Computed values

Within WC, the neutral point defect O_i in Co2PbF6 in P-31m (calculated in a cell of 27 atoms) is found to have a M_tot per cell of 20 Bohr magnetons and a largest local spin magnetic moment μ_spin of 2.862 Bohr magnetons.